Calculated properties

At the DFT (LDA) level, Ni5Al6 (Immm) shows a formation energy per atom of -0.66 eV atom⁻¹.

According to vdW-DF3-opt1, magnesium titanium fluoride (MgTiF$_{6}$) (R-3) has a formation energy per atom of -3.62 eV atom⁻¹.

According to r2SCAN+D3(BJ), SbSe$_{2}$ (R-3m) has a formation energy per atom of -0.18 eV atom⁻¹.

At the DFT (PBEsol) level, ordered ScSi$_{1.5}$Ge$_{0.5}$ (Pm) (remark: doubtful: it relaxed to a cell whose proportions differ from the given one's by over 8%) shows a formation energy per atom of -0.63 eV atom⁻¹.

According to hybrid DFT (HSE06), sodium hafnium nitride (NaHf$_{2}$N$_{3}$) (P-3m1) has a formation energy per atom of -1.61 eV atom⁻¹.

At the r2SCAN+D3(BJ)-ATM level, rhombohedral Ag2IrCl6 (R-3, #148) shows a formation energy per atom of -0.69 eV atom⁻¹.

At the MS-PBEl level, molybdenum chromium aluminum carbide (MoCr$_{3}$Al$_{2}$C$_{2}$) (P3m1) shows a formation energy per atom of -0.05 eV atom⁻¹.

According to DFT (LDA), ordered Bi$_{2}$Se$_{0.5}$S$_{0.5}$ (P-3m1) (remark: doubtful: it includes the strain energy of another functional's geometry) has a formation energy per atom of -0.20 eV atom⁻¹.

At the vdW-DF-C09 level, Zr4HfWN6 (C2/m) (remark: doubtful: it includes the strain energy of another functional's geometry) shows a formation energy per atom of -1.62 eV atom⁻¹.

At the DFT (PBEsol) level, Zr3NbC2N2 (R-3m) shows a formation energy per atom of -1.41 eV atom⁻¹.

At the MACE-MPA-0 (machine-learned potential) level, the Co-Ni-Fe compound CoNi$_{3}$Fe$_{4}$ (R3m) shows a formation energy per atom of 0.04 eV atom⁻¹.

At the N12 level, ZnSb$_{2}$O$_{6}$ (P-31m) shows a formation energy per atom of -1.43 eV atom⁻¹.

According to DFT (r2SCAN), Sc$_{2}$SiO (R-3m) has a formation energy per atom of -1.81 eV atom⁻¹.

At the vdW-DF level, In7GaAs5Sb3 (R3m) (remark: doubtful: it includes the strain energy of another functional's geometry) shows a formation energy per atom of -0.16 eV atom⁻¹.

At the PET-OMat-S (machine-learned potential) level, the Gd-Rh-Ga compound GdRhGa (C2/m) shows a formation energy per atom of -0.76 eV atom⁻¹.

At the DFT (PBEsol) level, the Au-Ag compound Au$_{8}$Ag (I4/mmm) shows a formation energy per atom of -0.02 eV atom⁻¹.

At the DFT (r2SCAN) level, Re5Ga (Cmmm) shows a formation energy per atom of 0.16 eV atom⁻¹.

At the optPBE-vdW level, TeOBr4 (I4/m) shows a formation energy per atom of -0.47 eV atom⁻¹.

At the PET-OMat-S (machine-learned potential) level, the Ru-Ir-Co compound Ru$_{2}$Ir$_{9}$Co (P4/mmm) shows a formation energy per atom of -0.02 eV atom⁻¹.

According to DFT (r2SCAN), Zr2MnIr2CuAl2 (P-4m2) has a formation energy per atom of -0.69 eV atom⁻¹.

According to N12, antiperovskite Sr3SnO (Pm-3m) has a formation energy per atom of -1.40 eV atom⁻¹.

According to rMS-RPBEl, Hf4InC2Sb (P-6m2) has a formation energy per atom of -0.79 eV atom⁻¹.

According to DFT (PBEsol), the U-Pt-In compound U$_{2}$Pt$_{2}$In (P4/mbm) (remark: not the ground state) has a formation energy per atom of -0.40 eV atom⁻¹.

At the SevenNet-l3i5+D3(BJ) (machine-learned potential) level, KAlZr2O6 (Pmmm) shows a formation energy per atom of -2.81 eV atom⁻¹.